Cl_Ni at the Σ5 (210)[001] STGB of CsCl-type NiAl, solute at its minimum-energy site, area per solute 0.73 nm²; r2SCAN; nearest Al neighbour distance from the Cl solute: 2.18 Å; Bader partial charge of the Cl impurity atom: -1.16 e; Voronoi volume of the Cl solute: 15.5 Å³
aqueous-phase scission of the gallium–antimony bond in GaCl2(H2O)-SbH2 (a molecular model for GaSb) by H3PO4, with 3 extra water molecules treated explicitly, 1 mol L⁻¹ etchant, direct pathway involving no adduct; LC-ωPBE-D3(BJ)/SMD//B3LYP-D4 (remark: this method missed its lab check; the change with temperature is unreliable; a lower path may exist; the metal has fewer neighbors than in many solids, so may react far more easily than its film; the metal may hold too few waters; ωB97M-V's barriers on metals are below measured ones); base-10 logarithm of the per-bond Eyring rate in s⁻¹ at 80 °C and an etchant concentration of 1 mol L⁻¹: -3.9; base-10 logarithm of the per-bond Eyring rate in s⁻¹ at 160 °C and an etchant concentration of 1 mol L⁻¹: -1.7
AlF3 adsorbed on Rh(111); r²SCAN+rVV10//rev-vdW-DF2 (remark: the same calculation in rev-vdW-DF2 missed its lab check on binding energies; the slab's lower magnetic state isn't used); adsorption free energy in the harmonic approximation at 200 °C and 10 Pa: -0.50 eV; adsorption free energy in the harmonic approximation at 300 °C and 10 Pa: -0.26 eV; adsorption free energy in the harmonic approximation at 400 °C and 10 Pa: -0.03 eV
Rh on pristine free-standing 1L h-BN (single atom), TS for passing through the sheet; r²SCAN+rVV10; out-of-plane distance from the centre plane of the sheet: 0.19 Å; Bader charge on the Rh atom: 0.06 e; Hirshfeld-partitioned spin magnetization on Rh: 0.70 μ_B; spin moment of the whole cell (N↑ − N↓): 1 μ_B; shortest rhodium–boron distance: 1.93 Å; shortest rhodium–nitrogen distance: 1.93 Å
otherwise clean Si0.75Ge0.25(001)-2×1, reaction H* + H* → H2(g) (recombinative desorption) at the two atoms of one dimer (Si-H and Si-H), 2.41 nm² cell; transition-state theory on r²SCAN+rVV10 (remark: this method missed its lab check on barriers; one random arrangement of the alloy); log10 of the rate coefficient for crossing the barrier, in s⁻¹, at 400 °C: -4.4; log10 of the rate coefficient for crossing the barrier, in s⁻¹, at 600 °C: -0.3; log10 of the rate coefficient for crossing the barrier, in s⁻¹, at 800 °C: 2.3; log10 of the rate coefficient for crossing the barrier, in s⁻¹, at 1000 °C: 4.1
Ge (Fd-3m), constant hydrostatic P = 8 GPa, tension ∥ [100], other σ_ij relaxed, σ and ε referenced to the state under P alone; r2SCAN; minimum phonon frequency over q-points commensurate with a small supercell at a tensile strain of 15% (excluding acoustic modes at Γ, imaginary given as negative): 1.86 THz; minimum phonon frequency over q-points commensurate with a small supercell at a tensile strain of 20% (excluding acoustic modes at Γ, imaginary given as negative): 1.58 THz
Mn2(CO)10 on unpassivated, bare Cu(111), molecularly adsorbed at 0.67 per nm²; vdW-DF2 (remark: the same calculation in r2SCAN+rVV10 missed its lab check; at best metastable, as a reacted form is lower in r2SCAN+rVV10); ΔE_ads (negative means binding): -0.43 eV
saddle point for gas-phase formation of Ti(SiBrCl2)Br3 from TiBr4 and SiCl2 by insertion, singlet reaction channel; ωB97X-D3(BJ); imaginary frequency magnitude: 138 1/cm; Ti···Cl separation in the additional bonding contact between the reactants: 2.54 Å; bond order (Mayer) of the additional Ti···Cl bonding interaction between the reactants: 0.54; overall charge on the first reactant's atoms by Hirshfeld (stockholder) partitioning: -0.01 e
pair of neutral Ta and Pt atoms in vacuum, vs. E_cm, classical scattering on the repulsive part of V(r), lowest state found; scalar-relativistic r²SCAN (remark: not checked against measurements); σ_MT(E = 100 eV): 5.19 Å²; σ_MT(E = 300 eV): 3.56 Å²; σ_MT(E = 1000 eV): 2.17 Å²; σ_MT(E = 3000 eV): 1.29 Å²
gas-phase DEA channel Ge(OH)4 + e⁻ → Ge(OH)3⁻ + OH; CCSD(T)//ωB97X-D3(BJ) (remark: not checked against measurements); thermochemical onset at 0 K: 2.09 eV
attack of F⁻ in water that cleaves the Si–N bond at the SiH-NH corner of a Si4(NH)6 cage (a model of silicon nitride with the other corners H-capped), associative pathway, 3 additional explicit waters, etchant concentration 1 mol/L; ωB97M-V/SMD//B3LYP-D4 (remark: this method missed its lab check; the change with temperature is unreliable; ωB97M-V's Si-N barriers are far below those from measured etch rates); ΔG‡ at 80 °C (maximum rise in G from the reactants or any prior minimum): 65.0 kJ mol⁻¹; base-10 logarithm of the per-bond Eyring rate in s⁻¹ at 80 °C and an etchant concentration of 1 mol L⁻¹: 3.3
Cu adatom on pseudomorphic 2 ML Rh/Ir(111); transition-state theory on r²SCAN+rVV10 with PBEsol's prefactor (remark: not checked against measurements; the program warned about an electronic state; the slab's magnetism may be an artefact; the added element's arrangement is assumed; only a scale, as the barrier is under 3 kT); rate constant k_hop(250 °C) per path, easiest direction: 1.3e+11 s⁻¹; rate constant k_hop(400 °C) per path, easiest direction: 2.3e+11 s⁻¹
reaction Mo(CH2CHCH2)Cp(CO)* → Mo(CH2CHCH2)(CO)* + (Cp)* on Mo(110); harmonic transition-state theory on r²SCAN+rVV10//rev-vdW-DF2 (remark: the same calculation in rev-vdW-DF2 missed its lab check on barriers; DFT didn't follow the whole path); log10(k_f/s⁻¹) at 200 °C: 1.9; log10(k_f/s⁻¹) at 300 °C: 3.9; log10(k_f/s⁻¹) at 400 °C: 5.3; log10 of the reverse rate constant in s⁻¹ at 300 °C, per site at unit coverages: -1.1
the aqueous conversion of [Fe(C5H7O2)(H2O)4]⁺ (octahedral, quintet, ligand bound by 2 carbonyl O) to [Fe(C5H7O2)(H2O)3]⁺ (trigonal bipyramidal, quintet, ligand bound by 2 carbonyl O), balanced by liquid water; ligand, in any protonation state: acetylacetonate; ωB97M-V/SMD//B3LYP-D4 with no outer waters (remark: not checked against measurements); ΔG°(25 °C): 14.2 kJ mol⁻¹
InGaZnO4 quenched into the amorphous state at 270 K ps⁻¹, In atom (bonded to 6 O; 3.59 Å from the defect) at interstitial H (charge -1; as H on metal; nearest metals Zn at 1.6 Å, In at 1.8 Å, Ga at 2.5 Å, Zn at 3.0 Å and In at 3.2 Å); r2SCAN (remark: such values missed their lab check, which had only other elements; a learned potential made the glass; usually not the lowest form at this charge); ¹¹⁵In nuclear quadrupole coupling constant (C_Q): -250 MHz; asymmetry η_Q of the quadrupole coupling tensor: 0.30
an isolated pair of neutral He and Al atoms, lowest electronic state found, classical scattering by the repulsive part of the potential, by centre-of-mass energy; scalar-relativistic CCSD(T) (remark: not checked against measurements); σ_MT(E = 100 eV): 1.11 Å²; σ_MT(E = 300 eV): 0.451 Å²; σ_MT(E = 1000 eV): 0.133 Å²; σ_MT(E = 3000 eV): 0.0380 Å²